* Ta<sub>2</sub>BS<sub>2</sub> (P-3m1): r2SCAN+rVV10 net spin moment 0.0 Bohr magnetons per atom
* Hf<sub>3</sub>NbC<sub>4</sub> (Pm-3m): r2SCAN meta-GGA net spin moment 0.0 Bohr magnetons per atom
* Cd<sub>2</sub>SnS<sub>4</sub> (I-42m): r2SCAN meta-GGA net spin moment 0.0 Bohr magnetons per atom
* ReGa<sub>4</sub> (Im-3m): r2SCAN meta-GGA net spin moment 0.0 Bohr magnetons per atom
* ZrNbS6 (Pm): r2SCAN+D4 net spin moment 0.0 Bohr magnetons per atom
* Zn<sub>2</sub>Al<sub>2</sub>O<sub>5</sub> (P2<sub>1</sub>): r2SCAN meta-GGA net spin moment 0.0 Bohr magnetons per atom
* Mg<sub>2</sub>Zn<sub>3</sub>Al (P6<sub>3</sub>/mmc): r2SCAN meta-GGA net spin moment 0.0 Bohr magnetons per atom
* Ra<sub>3</sub>Al<sub>2</sub>N<sub>4</sub> (Pnna): DFT (PBEsol) net spin moment 0.0 Bohr magnetons per atom
* antiperovskite La3InO (Pm-3m): r2SCAN meta-GGA (remark: the magnetic order is undecided) net spin moment 0.0 Bohr magnetons per atom
* Y<sub>6</sub>B<sub>7</sub>F<sub>6</sub> (C2/m): r2SCAN+rVV10 net spin moment 0.0 Bohr magnetons per atom
* Li<sub>3</sub>Al<sub>3</sub>SiCl<sub>16</sub> (P-43n): r2SCAN meta-GGA net spin moment 0.0 Bohr magnetons per atom
* tantalum oxyphosphate (TaO(PO<sub>4</sub>)) (Ama2): r2SCAN meta-GGA net spin moment 0.0 Bohr magnetons per atom
* PdPt<sub>2</sub> (P6<sub>3</sub>/mmc): r2SCAN meta-GGA net spin moment 0.0 Bohr magnetons per atom
* 2H-molybdenum ditelluride: vdW-DF-cx net spin moment 0.0 Bohr magnetons per atom
* BeNF7 (R3m): optB86b-vdW net spin moment 0.0 Bohr magnetons per atom
* KBaCu2Sb2 (P-3m1): r2SCAN meta-GGA net spin moment 0.0 Bohr magnetons per atom
* PdSnS (Pmn21): r2SCAN+rVV10 net spin moment 0.0 Bohr magnetons per atom
* Sn3SeS2 (Ama2): r2SCAN meta-GGA net spin moment 0.0 Bohr magnetons per atom
* thallium trichloride (TlCl<sub>3</sub>) (I4/mmm): r2SCAN+rVV10 net spin moment 0.0 Bohr magnetons per atom
* G-phase Mg<sub>6</sub>Ni<sub>16</sub>Si<sub>7</sub>: r2SCAN meta-GGA net spin moment 0.0 Bohr magnetons per atom
* CeCo12B6 (R-3m): r2SCAN meta-GGA net spin moment 0.5 Bohr magnetons per atom [experimental value: saturation moment per atom = 0.237 μB (SrNi12B6 type, 77 K)]
* LiZn3 (Cmcm): r2SCAN meta-GGA net spin moment 0.0 Bohr magnetons per atom
* LiBaBi (P-6m2): r2SCAN+rVV10 net spin moment 0.0 Bohr magnetons per atom
* CaScRuH<sub>6</sub> (F-43m): r2SCAN meta-GGA net spin moment 0.1 Bohr magnetons per atom
* Tl<sub>3</sub>CuO<sub>2</sub> (C2/c): BEEF-vdW net spin moment 0.0 Bohr magnetons per atom
* KSi2N3 (Cmc21): r2SCAN meta-GGA net spin moment 0.0 Bohr magnetons per atom
* ordered SnSe<sub>0.5</sub>S<sub>0.5</sub> (Pmn2<sub>1</sub>): vdW-DF3-opt2 net spin moment 0.0 Bohr magnetons per atom
* LiPtTe (F-43m): r2SCAN meta-GGA net spin moment 0.0 Bohr magnetons per atom
* CaPtSi<sub>3</sub> (I4mm): r2SCAN meta-GGA net spin moment 0.0 Bohr magnetons per atom
* Hg4As2BrCl (Pmma): r2SCAN+rVV10 net spin moment 0.0 Bohr magnetons per atom
* CsAgMgTe<sub>2</sub> (I-4m2): r2SCAN+rVV10 net spin moment 0.0 Bohr magnetons per atom
* SrCd (Pm-3m): r2SCAN meta-GGA net spin moment 0.0 Bohr magnetons per atom